Calculated properties

compound  space group  system  method  remark  result
adsorbate-free amorphous Al$_{2}$O$_{3}$  -  one impact of a neutral 15 eV Ar atom, along the surface normal, aimed 0.1 Å off the outermost atom (O), line of flight 0.10 Å from O at the top and 1.49 Å from Al 0.5 Å down from the top, substrate at 0 K  r2SCAN molecular dynamics  the total energy wasn't well conserved; one trajectory, not a mean; a learned potential made the glass  kinetic energy of the atoms remaining in or on the target in the last MD frame (376 fs) 3.69 eV; net potential energy gained by the end of the 376 fs simulation 5.43 eV; E$_{diss}$ (damping into the surrounding solid, end of the 376 fs run) 6.35 eV
monoclinic (P21/c) HfO$_{2}$ where La occupies 6.25% of the cation sites and H occupies 3.12% of the anion sites  -  fully relaxed Hf$_{30}$La$_{2}$O$_{62}$H$_{2}$ supercell, one special quasi-random structure  LDA  -  average clamped static dielectric constant 18.1; smallest principal value of ε$_{r}$^S (static) 15.0; intermediate principal static dielectric constant (strain-clamped) 18.8; highest principal component of the static clamped-strain permittivity 20.4
the aqueous cleavage of the Ge-O bond of Ge(OH)3-OGe(OH)3 (a cluster model of GeO2) by HF  -  1 further explicit water, etchant at 1 mol/L, associative path  ωB97M-V/C-PCM//B3LYP-D4  this method missed its lab check; the change with temperature is unreliable  per-bond log10 TST rate (rate in s⁻¹) for 1 M etchant at T = 80 °C 5.7
TiAl3  I4/mmm  Br trapped at a vacancy of Ti, Br next to 3 Ti and 9 Al, one Al atom moved from its own site to a site of Ti  RPBE on rescaled r2SCAN geometries  not checked against measurements  binding energy of interstitial bromine to the vacancy excluding ZPE (positive for attraction) 3.32 eV; E$_{b}$(Br–vacancy) for interstitial Br (positive = bound, incl. r²SCAN ZPE) 3.32 eV
Si on Ga's site with added H near the interface of Al2SiO5 on GaN(0001)  -  3.5 Å into the GaN from interface 1, the Ga face, (0001), of GaN against Al2SiO5  HISS  one site in one model; the passivant doesn't stay bonded at the defect; not checked against measurements  binding energy E$_{b}$ referenced to an isolated H atom, positive for a bound state, with the defect charge unchanged at +1 -0.92 eV; binding energy relative to an isolated H atom (positive if bound) with the Fermi level at the valence band maximum of GaN 3.15 eV; H removal energy referenced to the free atom at E$_{F}$ = (E$_{c}$ + E$_{v}$)/2 of GaN (positive if bound) 1.12 eV
Si(100)-(2×1), with one H on each dimer atom  -  surface Si atom (bonded to 3 Si, and to Mn of the adsorbate; 0.1 Å above the adsorbate-free surface's top heavy atom) beside the adsorbed product of the step Si-H* + Mn(EtCp)2 → Si-Mn(EtCp)* + EtCpH, coverage 0.85 per nm²  HSE06 ΔSCF on r2SCAN+rVV10 geometries  its lab check passed, but had no case like this; the product may have lower forms  E$_{B}$(Si 2p3/2) (adsorbate-free surface E$_{vac}$ = 0, calibrated to one experimental line) 103.63 eV; Si 2p3/2 CLS relative to the substrate component -0.28 eV
a-In–Ga–Zn–O with cation ratio In:Ga:Zn = 2:3:1  -  metal atom (of those within 4 Å) whose 1s level changes most at an O vacancy (charge +2)  r2SCAN  such values missed their lab check; a learned potential made the glass; some sites include a lasting rearrangement of the glass  magnitude of the strongest ⁷¹Ga NMR quadrupolar coupling C_Q among 18 such Ga sites 65.1 MHz; 1σ scatter in the magnitude of C_Q(⁷¹Ga) over 18 sites occupied by Ga 15.6 MHz
bare (11$\bar{2}$0) face of 4H-SiC  -  Cl atom (bonded to Hf, and to Si of the surface; one of 2 alike) of intact adsorbed HfCl4, areal coverage of 0.93 per square nanometer  HSE06 ΔSCF on r2SCAN+rVV10 geometries  not checked against measurements  Cl 2p3/2 core-level shift (CLS) from the line of Cl bound to Hf in gas-phase HfCl$_{4}$ -0.86 eV